When the Sc–vacancy complex (Sc$_{\mathrm{Si}}$–V$_{\mathrm{C}}$) in 4H-silicon carbide (4H polytype, charge -2, spin 1/2, on the hexagonal site of C and the quasi-cubic site of Si, about Cs symmetry, nucleus: C with 4 Si at 1.88 to 1.95 Å, 3.4 Å from the atom with the most spin, mean of 2 alike) is calculated with HSE06, the A(¹³C) principal value (smallest in magnitude) is 52.0 MHz, the ¹³C hyperfine principal value A$_2$ (intermediate in magnitude) is 52.3 MHz, the largest-magnitude principal component of the carbon-13 HFC tensor is 69.9 MHz and the part of the ¹³C hyperfine constant a$_{iso}$ due to core-electron spin polarization is -5.31 MHz. When a Ni substitutional in cubic diamond (carbon) (charge +1, spin 1/2, about C2v symmetry, nucleus: C with 4 C at 1.52 to 1.55 Å, 3.91 Å from the atom with the most spin, mean of 2 alike) is calculated with HSE06, the A(¹³C) principal value (smallest in magnitude) is 19.6 MHz, the ¹³C hyperfine principal value A$_2$ (intermediate in magnitude) is 19.7 MHz, the largest-magnitude principal component of the carbon-13 HFC tensor is 31.8 MHz and the part of the ¹³C hyperfine constant a$_{iso}$ due to core-electron spin polarization is -3.82 MHz.